DFT results

Formula  Symmetry  System  Theory  Result  lab value
Co2MnSi  Fm-3m  at the lattice parameters of MnRh2Si  PBEsol  elastic tensor component C12 56.39 GPa; elastic tensor component C44 71.47 GPa; largest single-site spin moment (m_max) 3.164 μB; Poisson's ratio from the Hill-averaged bulk and shear moduli 0.220; aggregate compressional wave velocity V_P 5.094 km/s; S-wave velocity of the polycrystalline material 3.052 km/s  unstrained Co2MnSi (Heusler, Fm-3m): ordered moment = 3.57 μB (for Mn)
Ga2Mn  P4/mmm  -  PBEsol  elastic tensor component C12 -1.64 GPa; elastic tensor component C13 62.89 GPa; elastic tensor component C33 307.6 GPa; elastic tensor component C44 77.92 GPa; largest single-site spin moment (m_max) 1.444 μB; Poisson's ratio from the Hill-averaged bulk and shear moduli 0.235  -